r²SCAN+rVV10 gives amorphous C0.73H0.27 (2.521 g/cc) (remark: a learned potential made the glass; the glass is under strong stress; this method failed its lab check; its conductivities tend to be low) an Allen–Feldman thermal conductivity κAF at 300 K of 1.61 W/mK and a thermal diffusivity at 300 K of 0.825 mm²/s.

r²SCAN+rVV10 predicts that amorphous Ti65Ga13La12Hf10 oxide (remark: a learned potential made the glass; this method failed its lab check; its conductivities tend to be low) has an Allen–Feldman thermal conductivity κAF at 300 K of 1.01 W/mK and a thermal diffusivity at 300 K of 0.389 mm²/s.

r²SCAN+rVV10 gives amorphous Te31Ge29Si24Sb16 (remark: a learned potential made the glass; this method failed its lab check; its conductivities tend to be low) an Allen–Feldman thermal conductivity κAF at 300 K of 0.165 W/mK and a thermal diffusivity at 300 K of 0.124 mm²/s.

r²SCAN+rVV10 gives amorphous Se92Ge8 (remark: a learned potential made the glass; this method failed its lab check; its conductivities tend to be low) an Allen–Feldman thermal conductivity κAF at 300 K of 0.130 W/mK and a thermal diffusivity at 300 K of 0.103 mm²/s.

r²SCAN+rVV10 gives amorphous Se42Sb28S20Ge10 (remark: a learned potential made the glass; this method failed its lab check; its conductivities tend to be low) an Allen–Feldman thermal conductivity κAF at 300 K of 0.159 W/mK and a thermal diffusivity at 300 K of 0.121 mm²/s.

r²SCAN+rVV10 gives amorphous Al0.56Lu0.33Si0.11O0.62N0.62 (remark: a learned potential made the glass; this method failed its lab check; its conductivities tend to be low) an Allen–Feldman thermal conductivity κAF at 300 K of 0.808 W/mK and a thermal diffusivity at 300 K of 0.353 mm²/s.

r²SCAN+rVV10 predicts that amorphous Te63Ge28Sb9 (remark: a learned potential made the glass; this method failed its lab check; its conductivities tend to be low) has an Allen–Feldman thermal conductivity κAF at 300 K of 0.143 W/mK and a thermal diffusivity at 300 K of 0.119 mm²/s.

r²SCAN+rVV10 gives amorphous Ta2O5-Y2O3 (molar ratio 89:11) (remark: a learned potential made the glass; this method failed its lab check; its conductivities tend to be low) an Allen–Feldman thermal conductivity κAF at 300 K of 0.701 W/mK and a thermal diffusivity at 300 K of 0.318 mm²/s.

r²SCAN+rVV10 gives amorphous Si0.76La0.18Al0.06O0.6N0.86 (remark: a learned potential made the glass; this method failed its lab check; its conductivities tend to be low) an Allen–Feldman thermal conductivity κAF at 300 K of 0.884 W/mK and a thermal diffusivity at 300 K of 0.449 mm²/s.

r²SCAN+rVV10 predicts that amorphous TiO2-Nb2O5 (molar ratio 72.6:27.4) (remark: a learned potential made the glass; this method failed its lab check; its conductivities tend to be low) has an Allen–Feldman thermal conductivity κAF at 300 K of 0.961 W/mK and a thermal diffusivity at 300 K of 0.404 mm²/s.

r²SCAN+rVV10 predicts that amorphous Ga16Se84 (remark: a learned potential made the glass; this method failed its lab check; its conductivities tend to be low) has an Allen–Feldman thermal conductivity κAF at 300 K of 0.148 W/mK and a thermal diffusivity at 300 K of 0.109 mm²/s.

r²SCAN+rVV10 gives amorphous SnO2-In2O3-GeO2 (molar ratio 59.4:21.2:19.4) (remark: a learned potential made the glass; this method failed its lab check; its conductivities tend to be low) an Allen–Feldman thermal conductivity κAF at 300 K of 0.792 W/mK and a thermal diffusivity at 300 K of 0.321 mm²/s.